Simulation summary

crystal; symmetry; case; functional; remark; result
triclinic ZnIn2TeSe3; P1, triclinic; at T = 600 K; r2SCAN+rVV10; -; "κ_L 2.2 W/(m K); lattice thermal conductivity κ_l in the absence of isotopic disorder 2.2 W/(m K); lattice contribution to the thermal conductivity with 100 nm grains 1.5 W/(m K); lattice contribution to the thermal diffusivity 1.5 mm²/s; isochoric heat capacity per unit volume 1.44 MJ/(m³ K); mode-heat-capacity-weighted average anharmonic linewidth as a percentage of frequency 2.5"
Bi2MnSe4; C2/m; at 300 K; r2SCAN+rVV10; -; "κ_L 1.0 W/(m K); lattice thermal conductivity κ_l in the absence of isotopic disorder 1.0 W/(m K); lattice contribution to the thermal conductivity with 100 nm grains 0.87 W/(m K); lattice contribution to the thermal diffusivity 0.68 mm²/s; isochoric heat capacity per unit volume 1.53 MJ/(m³ K); mode-heat-capacity-weighted average anharmonic linewidth as a percentage of frequency 4.0"
rhombohedral GaSb3(PO4)6; R3, rhombohedral; at T = 300 K; r2SCAN; -; "κ_L 2.2 W/(m K); lattice thermal conductivity κ_l in the absence of isotopic disorder 2.2 W/(m K); lattice contribution to the thermal conductivity with 100 nm grains 1.8 W/(m K); lattice contribution to the thermal diffusivity 1.1 mm²/s; isochoric heat capacity per unit volume 2.04 MJ/(m³ K); mode-heat-capacity-weighted average anharmonic linewidth as a percentage of frequency 2.3"
cubic nickel orthotitanate; Fd-3m, cubic; at T = 600 K; r2SCAN+U; -; "κ_L 11 W/(m K); lattice thermal conductivity κ_l in the absence of isotopic disorder 11 W/(m K); lattice contribution to the thermal conductivity with 100 nm grains 6.7 W/(m K); lattice contribution to the thermal diffusivity 3.0 mm²/s; isochoric heat capacity per unit volume 3.69 MJ/(m³ K); mode-heat-capacity-weighted average anharmonic linewidth as a percentage of frequency 3.1"
monoclinic La2YScS6; P2_1/c, monoclinic; at T = 600 K; r2SCAN; -; "lattice thermal conductivity κ_L in the a direction 0.84 W/(m K); lattice thermal conductivity κ_l in the b direction 1.1 W/(m K); κ_lat (c axis) 0.91 W/(m K)"
trigonal CsAu3Se2; P-3m1, trigonal; at T = 300 K; r2SCAN+rVV10; -; "lattice thermal conductivity κ_L in the a direction 0.52 W/(m K); lattice thermal conductivity κ_l in the b direction 0.52 W/(m K); κ_lat (c axis) 0.39 W/(m K)"
BaCo2Sn2O7; C2/m; at 300 K; r2SCAN+U; -; "lattice thermal conductivity κ_L in the a direction 4.2 W/(m K); lattice thermal conductivity κ_l in the b direction 4.0 W/(m K); κ_lat (c axis) 3.0 W/(m K)"
orthorhombic SrCaMgSbP; Cmc2_1, orthorhombic; at T = 300 K; r2SCAN+rVV10; -; "κ_L 3.1 W/(m K); lattice thermal conductivity κ_l in the absence of isotopic disorder 3.1 W/(m K); lattice contribution to the thermal conductivity with 100 nm grains 2.0 W/(m K); lattice contribution to the thermal diffusivity 2.3 mm²/s; isochoric heat capacity per unit volume 1.37 MJ/(m³ K); mode-heat-capacity-weighted average anharmonic linewidth as a percentage of frequency 1.3"
monoclinic YSb3O9; P2_1/m, monoclinic; at T = 300 K; r2SCAN; -; "lattice thermal conductivity κ_L in the a direction 12 W/(m K); lattice thermal conductivity κ_l in the b direction 15 W/(m K); κ_lat (c axis) 11 W/(m K)"
KMgP; P4/nmm; at 300 K; r2SCAN; -; "lattice thermal conductivity κ_L in the a direction 6.0 W/(m K); lattice thermal conductivity κ_l in the b direction 6.0 W/(m K); κ_lat (c axis) 2.2 W/(m K)"
monoclinic BaVO2(AsO4); P2_1/c, monoclinic; at T = 300 K; r2SCAN; -; "κ_L 1.7 W/(m K); lattice thermal conductivity κ_l in the absence of isotopic disorder 1.7 W/(m K); lattice contribution to the thermal conductivity with 100 nm grains 1.4 W/(m K); lattice contribution to the thermal diffusivity 0.79 mm²/s; isochoric heat capacity per unit volume 2.10 MJ/(m³ K); mode-heat-capacity-weighted average anharmonic linewidth as a percentage of frequency 2.9"
monoclinic BaTeSe; Cc, monoclinic; at T = 300 K; r2SCAN+rVV10; -; "lattice thermal conductivity κ_L in the a direction 0.68 W/(m K); lattice thermal conductivity κ_l in the b direction 0.71 W/(m K); κ_lat (c axis) 0.81 W/(m K)"
monoclinic Ca2P2S6; P2_1/c, monoclinic; at T = 600 K; r2SCAN; -; "κ_L 0.77 W/(m K); lattice thermal conductivity κ_l in the absence of isotopic disorder 0.77 W/(m K); lattice contribution to the thermal conductivity with 100 nm grains 0.70 W/(m K); lattice contribution to the thermal diffusivity 0.43 mm²/s; isochoric heat capacity per unit volume 1.79 MJ/(m³ K); mode-heat-capacity-weighted average anharmonic linewidth as a percentage of frequency 6.2"
cubic Tb3Cu3Sb4; I-43d, cubic; at T = 600 K; r2SCAN; -; "κ_L 1.1 W/(m K); lattice thermal conductivity κ_l in the absence of isotopic disorder 1.1 W/(m K); lattice contribution to the thermal conductivity with 100 nm grains 0.93 W/(m K); lattice contribution to the thermal diffusivity 0.61 mm²/s; isochoric heat capacity per unit volume 1.88 MJ/(m³ K); mode-heat-capacity-weighted average anharmonic linewidth as a percentage of frequency 2.8"
α-NaMnO2; C2/m; at 600 K; r2SCAN+U; -; "lattice thermal conductivity κ_L in the a direction 3.6 W/(m K); lattice thermal conductivity κ_l in the b direction 13 W/(m K); κ_lat (c axis) 2.9 W/(m K)"
monoclinic CaNbF7; P2_1/m, monoclinic; at T = 300 K; r2SCAN; -; "lattice thermal conductivity κ_L in the a direction 1.2 W/(m K); lattice thermal conductivity κ_l in the b direction 1.1 W/(m K); κ_lat (c axis) 1.2 W/(m K)"
orthorhombic Ba2HgS3; Pnma, orthorhombic; at T = 300 K; r2SCAN+rVV10; -; "κ_L 1.4 W/(m K); lattice thermal conductivity κ_l in the absence of isotopic disorder 1.4 W/(m K); lattice contribution to the thermal conductivity with 100 nm grains 0.97 W/(m K); lattice contribution to the thermal diffusivity 0.95 mm²/s; isochoric heat capacity per unit volume 1.42 MJ/(m³ K); mode-heat-capacity-weighted average anharmonic linewidth as a percentage of frequency 3.7"
tetragonal AgAl5Se8; P-42m, tetragonal; at T = 600 K; r2SCAN+rVV10; -; "lattice thermal conductivity κ_L in the a direction 1.7 W/(m K); lattice thermal conductivity κ_l in the b direction 1.7 W/(m K); κ_lat (c axis) 0.44 W/(m K)"
monoclinic IrAsS4; C2/m, monoclinic; at T = 300 K; r2SCAN+rVV10; -; "κ_L 24 W/(m K); lattice thermal conductivity κ_l in the absence of isotopic disorder 24 W/(m K); lattice contribution to the thermal conductivity with 100 nm grains 13 W/(m K); lattice contribution to the thermal diffusivity 13 mm²/s; isochoric heat capacity per unit volume 1.89 MJ/(m³ K); mode-heat-capacity-weighted average anharmonic linewidth as a percentage of frequency 0.64"
GaAl4P5; Imm2; at 600 K; r2SCAN; -; "κ_L 19 W/(m K); lattice thermal conductivity κ_l in the absence of isotopic disorder 19 W/(m K); lattice contribution to the thermal conductivity with 100 nm grains 9.3 W/(m K); lattice contribution to the thermal diffusivity 9.9 mm²/s; isochoric heat capacity per unit volume 1.92 MJ/(m³ K); mode-heat-capacity-weighted average anharmonic linewidth as a percentage of frequency 0.88"
monoclinic RbBe2P3O10; C2/c, monoclinic; at T = 300 K; r2SCAN; -; "lattice thermal conductivity κ_L in the a direction 3.2 W/(m K); lattice thermal conductivity κ_l in the b direction 2.2 W/(m K); κ_lat (c axis) 1.9 W/(m K)"
monoclinic Ca2RhZrO6; P2_1/c, monoclinic; at T = 600 K; r2SCAN; -; "lattice thermal conductivity κ_L in the a direction 3.1 W/(m K); lattice thermal conductivity κ_l in the b direction 3.1 W/(m K); κ_lat (c axis) 3.2 W/(m K)"
trigonal BaGeIrO6; P312, trigonal; at T = 600 K; r2SCAN; -; "κ_L 2.8 W/(m K); lattice thermal conductivity κ_l in the absence of isotopic disorder 2.8 W/(m K); lattice contribution to the thermal conductivity with 100 nm grains 2.3 W/(m K); lattice contribution to the thermal diffusivity 1.1 mm²/s; isochoric heat capacity per unit volume 2.62 MJ/(m³ K); mode-heat-capacity-weighted average anharmonic linewidth as a percentage of frequency 3.4"
delafossite silver ferrite; R-3m, rhombohedral; at T = 300 K; r2SCAN+U; -; "lattice thermal conductivity κ_L in the a direction 17 W/(m K); lattice thermal conductivity κ_l in the b direction 17 W/(m K); κ_lat (c axis) 27 W/(m K)"
monoclinic SbO(AsO4); C2/c, monoclinic; at T = 600 K; r2SCAN; -; "lattice thermal conductivity κ_L in the a direction 3.6 W/(m K); lattice thermal conductivity κ_l in the b direction 3.4 W/(m K); κ_lat (c axis) 5.0 W/(m K)"
rhombohedral SnP2S6; R3, rhombohedral; at T = 300 K; r2SCAN+rVV10; -; "κ_L 5.5 W/(m K); lattice thermal conductivity κ_l in the absence of isotopic disorder 5.6 W/(m K); lattice contribution to the thermal conductivity with 100 nm grains 3.0 W/(m K); lattice contribution to the thermal diffusivity 3.6 mm²/s; isochoric heat capacity per unit volume 1.55 MJ/(m³ K); mode-heat-capacity-weighted average anharmonic linewidth as a percentage of frequency 1.2"
SbOF3; P-1; at 300 K; r2SCAN+rVV10; -; "κ_L 1.5 W/(m K); lattice thermal conductivity κ_l in the absence of isotopic disorder 1.5 W/(m K); lattice contribution to the thermal conductivity with 100 nm grains 1.2 W/(m K); lattice contribution to the thermal diffusivity 0.71 mm²/s; isochoric heat capacity per unit volume 2.11 MJ/(m³ K); mode-heat-capacity-weighted average anharmonic linewidth as a percentage of frequency 3.2"
tetragonal Nb3Si2; P4/mbm, tetragonal; at T = 600 K; r2SCAN; "metallic, and in good metals electrons carry most of the heat; by r2SCAN, their part is 16 W/(m K) at 300 K; the lattice part leaves out scattering by electrons, so may be too high"; "lattice thermal conductivity κ_L in the a direction 8.6 W/(m K); lattice thermal conductivity κ_l in the b direction 8.6 W/(m K); κ_lat (c axis) 11 W/(m K)"
rhombohedral YBiTe3; R3m, rhombohedral; at T = 600 K; r2SCAN+rVV10; -; "lattice thermal conductivity κ_L in the a direction 1.4 W/(m K); lattice thermal conductivity κ_l in the b direction 1.4 W/(m K); κ_lat (c axis) 0.48 W/(m K)"
monoclinic Mn2CrSe3S; Cm, monoclinic; at T = 600 K; r2SCAN; "metallic, and in good metals electrons carry most of the heat; the lattice part leaves out scattering by electrons, so may be too high"; "κ_L 1.0 W/(m K); lattice thermal conductivity κ_l in the absence of isotopic disorder 1.1 W/(m K); lattice contribution to the thermal conductivity with 100 nm grains 0.95 W/(m K); lattice contribution to the thermal diffusivity 0.51 mm²/s; isochoric heat capacity per unit volume 2.06 MJ/(m³ K); mode-heat-capacity-weighted average anharmonic linewidth as a percentage of frequency 6.5"
orthorhombic lanthanum iodide; Cmcm, orthorhombic; at T = 300 K; r2SCAN+rVV10; -; "lattice thermal conductivity κ_L in the a direction 2.0 W/(m K); lattice thermal conductivity κ_l in the b direction 0.49 W/(m K); κ_lat (c axis) 1.6 W/(m K)"
tetragonal Zr2Pd2InBi; I-42d, tetragonal; at T = 600 K; r2SCAN; -; "lattice thermal conductivity κ_L in the a direction 3.8 W/(m K); lattice thermal conductivity κ_l in the b direction 3.8 W/(m K); κ_lat (c axis) 3.7 W/(m K)"